DFT results

Calculations on rhombohedral AuLaO2 (space group R-3m, rhombohedral) with LDA (remark: without LO-TO splitting) yield a highest phonon wavenumber at q = 0 (without LO–TO splitting) of 659 cm-1.

Calculations on YSc2InN4 (space group P4mm) (+0.75% biaxial strain in the (001) plane) with PBE0 yield a calculated min. direct gap of 2.191 eV.

Calculations on ZrMo2C2 (space group Immm) with r2SCAN yield an electron-phonon coupling constant λ of 0.714 and an electronic MFP λ_e (T = 300 K) of 3.712 nm.

Calculations on tetragonal Au4La (space group I4/mmm, tetragonal) with HSEsol yield an atomic volume of 21.0 Å3/atom.

With r2SCAN, we obtain for Ni5Pb (space group R32) (on the lattice of Pd5Pb) (remark: doubtful) a softest optical mode frequency at q = 0 (negative if unstable) of -78.64 cm-1.

Calculations on trigonal Al3GaIn2Sb6 (space group P3m1, trigonal) with HSE06 yield a calculated band gap E_g of 0.60 eV.

Calculations on Mg2Cd4TeSSe4 (space group C2/m) with PET-MAD-S 1.6 (machine-learned potential) yield an atomic volume of 22.6 Å3/atom.

With r2SCAN, we obtain for tetragonal In2AgSbTe2 (space group I-4m2, tetragonal) an atomic volume of 34.5 Å3/atom.